Computed values

formula  symmetry  case  theory  remark  result
rhombohedral AuF$_{6}$Li  R$\bar{3}$, #148  Cd$_{\mathrm{Au}}$, 1 in 4  PBEsol  -  M$_{tot}$ per cell 3 Bohr magnetons; largest local spin magnetic moment μ$_{spin}$ 0.391 Bohr magnetons
hexagonal Mo$_{3}$RbTe$_{3}$  P6$_{3}$/m, #176  Ba$_{\mathrm{Rb}}$, 1 in 4  PBEsol  doubtful  M$_{tot}$ per cell 0.900 Bohr magnetons